## reaction C2H6* → 2 CH3* on Al-terminated D023-ZrAl3(110)
RPBE//rev-vdW-DF2 results
remark: not checked against measurements
reaction energy relative to isolated adsorbed species, without coadsorbate interactions: 0.15 eV

## hydroxylated α-cristobalite SiO2(101) (4.9 OH/nm², single silanols), etch step (*NH)SiF(CH3)2 + HCl(g) → *NH2 + SiClF(CH3)2(g) (HCl breaking the last Si-N back bond), lateral cell size: 1.63 nm²
RPBE//r2SCAN+rVV10 results
remark: not checked against measurements
energy of the separated products relative to the separated reactants: -0.48 eV
adsorbed product complex energy with respect to the isolated reactants: -0.37 eV
E_des of the gaseous product: -0.11 eV